Task: estimate the DFT (PBEsol) result for a (10-10)-oriented PrCd2 surface [P6/mmm, #191] (8.8 Å thin film).
Answer: surface energy 1.21 J m⁻²

Task: estimate the PET-OMat-S (machine-learned potential) result for the (101) surface of V3Cr2Ru [P4/mmm] (5.5 Å film).
Answer: surface energy 3.05 J m⁻²

Task: estimate the optB88-vdW result for a (010)-oriented LaY5Bi6 surface [C2/m, #12] (20.0 Å thin film) (remark: doubtful: it includes the strain energy of another functional's geometry).
Answer: surface energy 1.08 J m⁻²

Task: estimate the hybrid DFT (HSE06) result for a (010)-oriented InGa4NAs4 surface [Cm, #8] (7.8 Å thin film) (remark: doubtful: it includes the strain energy of another functional's geometry).
Answer: surface energy 0.45 J m⁻²

Task: estimate the DFT (r2SCAN) result for a (100)-oriented VNi surface [P4/nmm, #129] (8.8 Å thin film).
Answer: surface energy 2.99 J m⁻²

Q: What does SevenNet-0 (machine-learned potential) give for the (100) surface of RbLiZnO2 [C2/m] (14.3 Å film)?
A: The surface energy is 0.40 J m⁻².

Task: estimate the SevenNet-0 (machine-learned potential) result for a (110)-oriented aluminum arsenide surface (8.0 Å thin film).
Answer: surface energy 0.58 J m⁻²

Q: What does DFT (r2SCAN) give for a (001)-oriented CaBi2O4 surface [C2/m, #12] (12.2 Å thin film)?
A: The surface energy is 0.26 J m⁻².

Q: What does DFT (r2SCAN) give for the (100) surface of BaSr3Pd [I4mm] (6.0 Å film)?
A: The surface energy is 0.38 J m⁻².

Task: estimate the DFT (r2SCAN) result for a (11-20)-oriented BeCd2ZnS4 surface [R3m, #160] (5.8 Å thin film).
Answer: surface energy 0.39 J m⁻²

Task: estimate the hybrid DFT (HSE06) result for a (11-20)-oriented BaOsF6 surface [R-3m, #166] (3.8 Å thin film).
Answer: surface energy 0.20 J m⁻²

Task: estimate the PET-MAD-S 1.6 (machine-learned potential) result for a (11-20)-oriented FrZnBi surface [P-6m2, #187] (9.4 Å thin film).
Answer: surface energy 0.30 J m⁻²

Task: estimate the WC result for the (110) surface of MoNi2Al [P4/mmm] (3.8 Å film) (remark: doubtful: it includes the strain energy of another functional's geometry).
Answer: surface energy 2.18 J m⁻²

Q: What does r2SCAN+SOC give for a (001)-oriented Ta3Mo surface [Imma, #74] (9.2 Å thin film) (remark: doubtful: it includes the strain energy of another functional's geometry)?
A: The surface energy is 2.68 J m⁻².

Q: What does PBEsol+D3 give for a (100)-oriented MgHg4STe4 surface [I-4m2, #119] (9.1 Å thin film) (remark: doubtful: it includes the strain energy of another functional's geometry)?
A: The surface energy is 0.38 J m⁻².

Task: estimate the DFT (r2SCAN) result for a (11-20)-oriented Al5P2Sb3 surface [R3m, #160] (6.2 Å thin film).
Answer: surface energy 0.70 J m⁻²

Task: estimate the DFT (r2SCAN) result for the (10-10) surface of Ti6ZnAs2 [P-62m] (11.9 Å film).
Answer: surface energy 2.02 J m⁻²

Q: What does DFT (r2SCAN) give for a (010)-oriented In4PAs3 surface [Cm, #8] (8.5 Å thin film)?
A: The surface energy is 0.59 J m⁻².

Task: estimate the TM result for the (111) surface of vacancy-ordered double perovskite Rb2HfCl6 [Fm-3m] (11.7 Å film) (remark: doubtful: it includes the strain energy of another functional's geometry).
Answer: surface energy 0.10 J m⁻²

Q: What does HSE12 give for a (001)-oriented RhCu surface [I4_1/amd, #141] (11.1 Å thin film) (remark: doubtful: it includes the strain energy of another functional's geometry)?
A: The surface energy is 2.11 J m⁻².

Q: What does PET-MAD-S 1.6 (machine-learned potential) give for a (100)-oriented CaRuCuSi2 surface [I-4m2, #119] (11.9 Å thin film)?
A: The surface energy is 1.53 J m⁻².

Q: What does DFT (PBEsol) give for a (100)-oriented ditantalum silicide surface [Pnma, #62] (6.7 Å thin film)?
A: The surface energy is 3.43 J m⁻².

Task: estimate the HSEsol result for a (10-10)-oriented Pd2Bi surface [P-62m, #189] (20.0 Å thin film) (remark: doubtful: it includes the strain energy of another functional's geometry).
Answer: surface energy 0.98 J m⁻²

Q: What does DFT (r2SCAN) give for a (010)-oriented Sc6As5Se surface [C2/m, #12] (5.7 Å thin film)?
A: The surface energy is 1.65 J m⁻².

Task: estimate the MEAM (force field) result for a (100)-oriented VPd7 surface [I4/mmm, #139] (9.7 Å thin film).
Answer: surface energy 1.95 J m⁻²

Task: estimate the DFT-LDA result for a (110)-oriented TaNbSn surface [I4mm, #107] (12.4 Å thin film) (remark: doubtful: it includes the strain energy of another functional's geometry).
Answer: surface energy 1.91 J m⁻²

Task: estimate the OFR2 result for the (100) surface of In3Al2PAs4 [Imm2] (4.1 Å film) (remark: doubtful: it includes the strain energy of another functional's geometry).
Answer: surface energy 0.58 J m⁻²

Task: estimate the N12 result for a (001)-oriented Hf2Au8Zn surface [Immm, #71] (12.7 Å thin film) (remark: doubtful: it includes the strain energy of another functional's geometry).
Answer: surface energy 1.51 J m⁻²

Q: What does hybrid DFT (HSE06) give for a (10-10)-oriented 211 MAX phase Hf2AlC surface (11.2 Å thin film) (remark: doubtful: it includes the strain energy of another functional's geometry)?
A: The surface energy is 2.64 J m⁻².

Q: What does DFT (PBEsol) give for a (010)-oriented RuCo4Ni surface [Amm2, #38] (6.3 Å thin film)?
A: The surface energy is 3.03 J m⁻².

Task: estimate the rev-vdW-DF2 result for a (100)-oriented lead(IV) oxide surface [Pnnm, #58] (12.5 Å thin film) (remark: doubtful: it includes the strain energy of another functional's geometry).
Answer: surface energy 0.97 J m⁻²

Q: What does PET-OMat-S (machine-learned potential) give for a (100)-oriented Pt2Ni8Ga surface [C2/m, #12] (12.3 Å thin film)?
A: The surface energy is 2.42 J m⁻².